Simulation summary

transition-state theory on optB88-vdW//r²SCAN+rVV10 (no better than guessing on published processes) run on bare TiN(100) versus amorphous SiO2 with 4.1 OH per nm², initial uptake of WCl5 after the inhibitor (dimethylamino)trimethylsilane (100 Pa; a layer with a one-molecule gap in each cell wherever it stays), P_prec = 10 Pa (remark: r2SCAN+rVV10 missed its lab check on sticking probabilities; first steps on ideal surfaces, not a film's selectivity; one patch of a glass that a learned potential made; the slab has a lower form; this approach missed its lab check on selectivity) finished: log10(rate on TiN(100) / rate on SiO2) at 250 °C = 3.0